First-principles data

Na-Au compound Na2Au [I4/mcm] by PET-OMAD-S (machine-learned potential) -> ΔEf -0.2 eV per atom
In2TeSe [R3m] by PET-OMat-S+D3(BJ) (machine-learned potential) -> ΔEf -0.4 eV per atom
AlIn3N2As2 [P3m1] by MACE-MPA-0 (machine-learned potential) -> ΔEf 0.0 eV per atom
AlGa5As4Sb2 [P1] by WC (remark: doubtful: it includes the strain energy of another functional's geometry) -> ΔEf -0.3 eV per atom
CuSn4 [Ccce] by WC -> ΔEf 0.0 eV per atom
NdMn6Si3Ge3 [P3m1] by MACE-MPA-0 (machine-learned potential) -> ΔEf -0.3 eV per atom
Co-Cu compound Co2Cu [C2/m] by RPBE (remark: doubtful: it includes the strain energy of another functional's geometry) -> ΔEf 0.1 eV per atom
Si2CGe [Pmn2_1] by MACE-MPA-0 (machine-learned potential) -> ΔEf 0.2 eV per atom